| formula | space group | theory | remark | result |
|---|---|---|---|---|
| Mn1 O5 Zn4 | Cm | r2SCAN+U | - | energy separation to the next valence band of the same spin 0.02 eV |
| Al2 Mg1 Y1 | P4/mmm | r²SCAN | - | average Bader volume of Y 17.2 Å^3; average Bader volume of Mg 7.4 Å^3; average Bader volume of Al 29.4 Å^3 |
| YRuB2 | Pnma | r²SCAN | metallic, and in good metals electrons carry most of the heat | electronic thermal conductivity κe at room temperature estimated using the Wiedemann-Franz law 3.4 W/(m·K); Pugh's ratio B/G 1.66; longitudinal acoustic velocity 6.99 km s⁻¹; shear wave velocity 4.04 km s⁻¹; average sound velocity 4.48 km s⁻¹; Debye temperature TD 576 K; glass limit of κ_lat 1.6 W/(m·K) |
| Cr1 La6 S14 Sn2 | P1 | HSE06 | - | calculated smallest direct gap 2.12 eV; calculated band gap with SOC 2.09 eV |
| Ba2NiCoN2 | Pmmm | r²SCAN | - | ρ 6.21 g/cc |
| Br6 Mn1 Na1 Y1 | P3̄1c | r2SCAN+U+rVV10 | - | energy separation to the next valence band of the same spin 0.00 eV |
| Cd3 O10 Se3 | P2₁ | r²SCAN | - | elastic stiffness C46 0.5 GPa |
| Al1 Ge3 Sr2 Zn4 | P4̄m2 | r²SCAN | - | bulk modulus K 65 GPa |
| Ge2 In3 Pt1 Sc3 | P6̄2m | r²SCAN | - | average Bader volume of Sc 12.6 Å^3; average Bader volume of Pt 25.4 Å^3; average Bader volume of In 20.8 Å^3; average Bader volume of Ge 27.3 Å^3 |
| Co1 Mn1 Ru1 Sn1 | F4̄3m | r²SCAN | - | elastic stiffness C11 235 GPa; elastic stiffness C12 133 GPa; elastic stiffness C44 116 GPa |
| Br8 K3 Ni1 Rb3 | R3̄m | r2SCAN+U+rVV10 | - | main component Vzz of the EFG tensor at Rb 3.87 ×10²¹ V/m²; Rb quadrupolar asymmetry parameter ηQ 0.89; Rb quadrupolar coupling constant CQ (absolute value) 12.5 MHz; highest nuclear quadrupole resonance frequency of rubidium 7.02 MHz; main component Vzz of the EFG tensor at K 1.55 ×10²¹ V/m²; K quadrupolar asymmetry parameter ηQ 0.50 |
| Cl6 Cr1 Rh1 | C2 | r2SCAN+U+rVV10 | - | magnetic moment 0.38 μB per atom |
| La2 Mg1 Si2 | P4/mbm | r²SCAN | - | imaginary part of the interband dielectric function at 3 eV 13; imaginary part of the interband dielectric function at 5 eV 8.1 |
| Au1 C2 Nb4 O1 | P6̄m2 | r²SCAN | - | nearest-neighbour Nb–C distance 2.15 Å; nearest-neighbour Nb–O distance 2.38 Å; nearest-neighbour Nb–Au distance 2.91 Å |
| U(BH4)4 | Cmcm | r2SCAN+rVV10 | - | size of the spin moment per uranium atom with spin-orbit interaction included 1.60 μ_B; total spin magnetization with SOC 1.93 μB per formula unit |
| La3Ni2Sn4 | C2/m | r²SCAN | - | imaginary part of the interband dielectric function at 3 eV 10; imaginary part of the interband dielectric function at 5 eV 8.9 |
| Rh2Zn5 | Pbam | r²SCAN | - | imaginary part of the interband dielectric function at 3 eV 11; imaginary part of the interband dielectric function at 5 eV 8.8 |
| Ag1 Mn1 O1 S1 | P4/nmm | r²SCAN | - | relative change in magnetic moment per unit volumetric strain, (dM/M)/(dV/V) 0.18; hydrostatic bulk modulus 73.3 GPa |
| Ga1 Ru3 Y2 | P6₃/mmc | r²SCAN | - | bulk resistivity times mean free path along the axis where the product is largest 22.5 ×10⁻¹⁶ Ω m²; degree of transport spin polarisation -9 % |
| Au1 Cl5 Fe1 | P1̄ | r2SCAN+U+rVV10 | - | cell volume per atom 26.2 Å3/atom |
| Ge1 Li3 Pd4 | I4/mmm | r²SCAN | - | cell volume per atom 13.2 Å3/atom |
| Au1 Ir1 S4 | P2/m | r2SCAN shifted to the HSE06 gap | - | long-wavelength index of refraction 3.51; clamped-ion dielectric permittivity ε(∞) 12.3; real refractive index (589 nm) 4.03; long-wavelength birefringence 0.713; birefringence at a wavelength of 589 nm 1.577; photon energy at which the direct absorption coefficient reaches 1 μm⁻¹ 1.57 eV |
| Au1 P1 Sc4 Se2 | P2/m | r²SCAN | - | cell volume per atom 20.4 Å3/atom |
| C₉H₁₁Cd₂NO₁₃ | P1̄ | r2SCAN+rVV10 | - | Bader partial charge averaged over N sites -1.32 e; Bader partial charge averaged over H sites 0.59 e; Bader partial charge averaged over Cd sites 1.42 e; Bader partial charge averaged over C sites 0.91 e; Bader partial charge averaged over O sites -1.25 e |